Simulation summary

Within HSE06, As_Ca in fluorite CaF₂ (remark: this charge state isn't settled) is found to have a shortest As–F bond length, q = +3 of 1.71 Å, an As displacement from the ideal lattice site, charge state +3 of 0.49 Å, a shortest As–F bond length, q = +1 of 1.96 Å, an As displacement from the ideal lattice site, charge state +1 of 0.26 Å, a shortest As–F bond length, q = 0 of 2.11 Å and an As displacement from the ideal lattice site, charge state 0 of 0.01 Å.